Computed values

Formula	Case	Theory	Remark	Standard reduction potential vs SHE [V]
aqueous half-reaction [PtCl2(OH)2(H2O)2] + 2 H⁺ + 2 e⁻ ⇌ [PtCl2(H2O)2] + 2 H2O	-	DLPNO-CCSD(T)/CBS//B3LYP-D4 plus ωB97M-V/SMD solvation with no outer waters	the same calculation in ωB97M-V/SMD missed its lab check; the method's mean absolute error on like measurements is 0.29 V	1.21
aqueous half-reaction [RuO4] + e⁻ ⇌ [RuO4]⁻	-	ωB97M-V/SMD//B3LYP-D4 with no outer waters and a literature proton hydration energy	this method missed its lab check; the method's mean absolute error on like measurements is 0.49 V	1.47
the aqueous half-reaction [Cu(C2H3N3)2(H2O)3]²⁺ + e⁻ ⇌ [Cu(C2H3N3)2]⁺ + 3 H2O	ligand, in any protonation state: 1,2,4-triazole	r²SCAN-D4/SMD//B3LYP-D4 with no outer waters and a literature proton hydration energy	the same calculation in ωB97M-V/SMD missed its lab check; the method's mean absolute error on like measurements is 0.26 V	0.60
aqueous half-reaction [Mo(OH)4(H2O)2] + H⁺ + e⁻ ⇌ [Mo(OH)3(H2O)3]	-	r²SCAN-D4/SMD//B3LYP-D4 with 12 explicit outer waters	the method's mean absolute error on like measurements is 0.30 V	-0.42
aqueous half-reaction [MoOF5(OH)]²⁻ + H⁺ + e⁻ ⇌ [MoOF5]²⁻ + H2O	-	PBE0-D3(BJ)/SMD//B3LYP-D4 with 12 explicit outer waters	the method's mean absolute error on like measurements is 0.19 V	1.57
aqueous half-reaction [RuF3(OH)(H2O)2] + e⁻ ⇌ [RuF3(OH)(H2O)2]⁻	-	r²SCAN-D4/SMD//B3LYP-D4 with 12 explicit outer waters	the method's mean absolute error on like measurements is 0.30 V	0.16
the aqueous half-reaction [Ru(H2O)6]³⁺ + e⁻ ⇌ [Ru(H2O)6]²⁺	-	LC-ωPBE-D3(BJ)/SMD//B3LYP-D4 with no outer waters and a literature proton hydration energy	the same calculation in ωB97M-V/SMD missed its lab check; the method's mean absolute error on like measurements is 0.44 V	0.80
aqueous half-reaction [MoO(H2O)5]²⁺ + e⁻ ⇌ [Mo(OH)2(H2O)4]⁺	-	ωB97M-V/SMD//B3LYP-D4 with 12 explicit outer waters	the method's mean absolute error on like measurements is 0.19 V; a structure keeps a stray imaginary mode	-0.09
reduction half-reaction [RuF(OH)2(H2O)3]⁺ + H⁺ + e⁻ ⇌ [RuF(OH)(H2O)4]⁺ in aqueous solution	-	PBE0-D3(BJ)/SMD//B3LYP-D4 with 12 explicit outer waters	the method's mean absolute error on like measurements is 0.19 V	0.87
the aqueous half-reaction [Mo(OH)3(H2O)3]⁺ + H⁺ + e⁻ ⇌ [Mo(OH)2(H2O)4]⁺	-	ωB97M-V/SMD//B3LYP-D4 with 12 explicit outer waters	the method's mean absolute error on like measurements is 0.19 V	0.10
aqueous [FeF2(H2O)4]⁺/[FeF2(H2O)4] redox couple	-	r²SCAN-D4/SMD//B3LYP-D4 with 12 explicit outer waters	the method's mean absolute error on like measurements is 0.30 V	0.11
aqueous half-reaction [SnF(OH)3(H2O)2] + 2 H⁺ + 2 e⁻ ⇌ [SnF(OH)(H2O)2] + 2 H2O	-	ωB97M-V/SMD//B3LYP-D4 with 12 explicit outer waters	the method's mean absolute error on like measurements is 0.19 V	0.15
the aqueous half-reaction [Mn(NH3)6]³⁺ + e⁻ ⇌ [Mn(NH3)6]²⁺	-	r²SCAN-D4/SMD//B3LYP-D4 with no outer waters and a literature proton hydration energy	the same calculation in ωB97M-V/SMD missed its lab check; the method's mean absolute error on like measurements is 0.26 V	0.50
aqueous half-reaction [CoF4(H2O)2]⁻ + e⁻ ⇌ [CoF4(H2O)2]²⁻	-	ωB97M-V/SMD//B3LYP-D4 with 12 explicit outer waters	the method's mean absolute error on like measurements is 0.19 V	1.41
aqueous half-reaction [Co(C2H3N3)(H2O)5]³⁺ + e⁻ ⇌ [Co(C2H3N3)(H2O)5]²⁺	ligand, in any protonation state: 1,2,4-triazole	ωB97M-V/SMD//B3LYP-D4 with 12 explicit outer waters	the method's mean absolute error on like measurements is 0.19 V	1.64
aqueous [FeCl2(H2O)4]⁺/[FeCl2(H2O)4] redox couple	-	r²SCAN-D4/SMD//B3LYP-D4 with no outer waters and a literature proton hydration energy	the same calculation in ωB97M-V/SMD missed its lab check; the method's mean absolute error on like measurements is 0.26 V	0.30